{"formula": "BaFe₄Sb₁₂(100) surface", "sg": "#204", "xc": "r²SCAN", "r2SCAN energy change on adsorption of H₂O without dissociation [eV]": -0.71}
{"formula": "Li₂VF₆(110) surface", "sg": "#62", "xc": "HSE06, as a correction to r2SCAN+rVV10", "ionisation energy calculated with HSE06 [eV]": 9.22, "hybrid-functional (HSE06) electron affinity at the most stable facet [eV]": 5.78}
{"formula": "Ra₂BaTe₃", "sg": "#164", "xc": "HSE06", "volume [Å³ per atom]": 46.1}
{"formula": "Pb2As2O7", "sg": "Imma", "xc": "G0W0 with spin-orbit coupling", "calculated band gap E_g [eV]": 2.41}
{"formula": "TiGeSi(010) surface", "sg": "#63", "xc": "r²SCAN", "E_surf [J m-2]": 1.16}
{"formula": "HoCu₄Al", "sg": "#65", "xc": "r²SCAN", "D_calc [g/cm^3]": 8.30, "E_hull (compound itself excluded from the hull) [meV atom⁻¹]": -9, "electronic density of states at the Fermi level N(E_F) [per eV per atom]": 0.45}
{"formula": "Sc₂Zr₃S₉", "sg": "#12", "xc": "r²SCAN", "D_calc [g/cm^3]": 3.35, "E_hull (compound itself excluded from the hull) [meV atom⁻¹]": 11, "atomization energy per atom [eV/atom]": 5.62}
{"formula": "InSiAsO₆", "sg": "#149", "xc": "r²SCAN", "shear elastic modulus [GPa]": 113, "Young's modulus [GPa]": 288}